Computed values

(11-20)-oriented rhombohedral WTi3C4 surface (R-3m), slab thickness = 7.6 Å / PBEsol / electronic density of states near the Fermi level (within about 0.2 eV): 0.368 states/eV per atom
tetragonal MnSi2 (manganese disilicide) (I4/mcm), (101) slab, slab thickness = 9.0 Å / r2SCAN (remark: doubtful) / electronic density of states near the Fermi level (within about 0.2 eV): 0.675 states/eV per atom
orthorhombic AgCu2Sn (Pmn21) / PBEsol / electronic density of states near the Fermi level (within about 0.2 eV): 0.286 states/eV per atom
tetragonal PdPb2 (I4/mcm) / PBE / electronic density of states near the Fermi level (within about 0.2 eV): 0.519 states/eV per atom
AlCu, (110) film, about 14 Å thick, with Sn for the outermost Al / PBEsol / electronic density of states near the Fermi level (within about 0.2 eV): 0.310 states/eV per atom
(001)-oriented monoclinic Mg2Zn surface (C2/m), slab thickness = 14.2 Å / PBEsol (remark: doubtful: the k-mesh, or the interpolation on it, may be too coarse) / electronic density of states near the Fermi level (within about 0.2 eV): 0.410 states/eV per atom
WPb2 (P6222), (0001) surface, 5.1 Å film / PBE / electronic density of states near the Fermi level (within about 0.2 eV): 1.047 states/eV per atom
WMoS2Te2 (Pm), sheet, 2 layers / PBE+D3(BJ) / electronic density of states near the Fermi level (within about 0.2 eV): 0.348 states/eV per atom
(100)-oriented monoclinic TiTaGe2Si2 surface (C2), slab thickness = 6.4 Å / r2SCAN / electronic density of states near the Fermi level (within about 0.2 eV): 0.505 states/eV per atom
PdAu2 (I4/mmm), (001) surface, 6.0 Å film / PBEsol (remark: doubtful: the k-mesh, or the interpolation on it, may be too coarse) / electronic density of states near the Fermi level (within about 0.2 eV): 0.444 states/eV per atom
(110)-oriented tetragonal Ti2Ag surface (I4/mmm), slab thickness = 8.1 Å / r2SCAN / electronic density of states near the Fermi level (within about 0.2 eV): 1.407 states/eV per atom
(010)-oriented orthorhombic PdNiSi2 surface (Pmn21), slab thickness = 5.4 Å / r2SCAN / electronic density of states near the Fermi level (within about 0.2 eV): 0.644 states/eV per atom
orthorhombic NiGe (Pnma), (001) surface, 5.7 Å film / BLYP / electronic density of states near the Fermi level (within about 0.2 eV): 0.503 states/eV per atom
rhombohedral MgAg (R-3m) / BLYP / electronic density of states near the Fermi level (within about 0.2 eV): 0.303 states/eV per atom
trigonal Ge3Si2C3 (P3m1) / PBE / electronic density of states near the Fermi level (within about 0.2 eV): 0.200 states/eV per atom
TiNbGa2 (Pmmm) / rev-vdW-DF2 / electronic density of states near the Fermi level (within about 0.2 eV): 0.514 states/eV per atom / ⟨v_F⟩: 4.632 10⁵ m/s
(010)-oriented orthorhombic platinum silicide surface, slab thickness = 5.5 Å / AM05 / electronic density of states near the Fermi level (within about 0.2 eV): 0.393 states/eV per atom
hexagonal HfZrC2 (P-6m2) / PBEsol / electronic density of states near the Fermi level (within about 0.2 eV): 0.138 states/eV per atom
α′-Ag3In (Pm-3m) / PBEsol / electronic density of states near the Fermi level (within about 0.2 eV): 0.289 states/eV per atom / ⟨v_F⟩: 12.48 10⁵ m/s
2H-VS2 (P63/mmc), sheet, 5 layers / PBE+D3(BJ) / electronic density of states near the Fermi level (within about 0.2 eV): 0.397 states/eV per atom / DOS spin polarization near E_F: -30.76 % / max. atomic spin moment m_s: 0.783 μ_B
tetragonal LuNi2B2C (lutetium nickel borocarbide) (I4/mmm), (100) slab, slab thickness = 6.9 Å / PBEsol / electronic density of states near the Fermi level (within about 0.2 eV): 0.500 states/eV per atom
ZrTiSe4 (P2/m) / vdW-DF-cx / electronic density of states near the Fermi level (within about 0.2 eV): 0.198 states/eV per atom
Td-tungsten ditelluride, ultrathin sheet, 1L / rev-vdW-DF2 / electronic density of states near the Fermi level (within about 0.2 eV): 0.166 states/eV per atom
orthorhombic TiSi (titanium monosilicide) (Cmmm), (010) slab, slab thickness = 6.2 Å / PBEsol / electronic density of states near the Fermi level (within about 0.2 eV): 0.736 states/eV per atom
(11-20)-oriented rhombohedral Nb2CN surface (R-3m), slab thickness = 9.4 Å / PBEsol / electronic density of states near the Fermi level (within about 0.2 eV): 0.485 states/eV per atom
(11-20)-oriented hexagonal MnCo surface (P-6m2), slab thickness = 3.7 Å / WC (remark: doubtful) / electronic density of states near the Fermi level (within about 0.2 eV): 2.213 states/eV per atom
(110)-oriented orthorhombic Fe5PtNi4 surface (Pmmm), slab thickness = 4.2 Å / PBE / electronic density of states near the Fermi level (within about 0.2 eV): 1.065 states/eV per atom / DOS spin polarization near E_F: -68.62 % / max. atomic spin moment m_s: 2.877 μ_B
(100)-oriented monoclinic Mo2CoS4 surface (C2/m), slab thickness = 5.5 Å / PBE / electronic density of states near the Fermi level (within about 0.2 eV): 0.918 states/eV per atom
Co3Al4 (C2/m), (001) surface, 13.5 Å film / PBE / electronic density of states near the Fermi level (within about 0.2 eV): 0.988 states/eV per atom
(100)-oriented orthorhombic AuCu surface (Pmmn), slab thickness = 8.4 Å / PBE / electronic density of states near the Fermi level (within about 0.2 eV): 0.329 states/eV per atom
Si2CGe (P63mc) / PBEsol / electronic density of states near the Fermi level (within about 0.2 eV): 0.241 states/eV per atom
(11-20)-oriented hexagonal CdPb surface (P-6m2), slab thickness = 6.8 Å / PW91 (remark: doubtful) / electronic density of states near the Fermi level (within about 0.2 eV): 0.333 states/eV per atom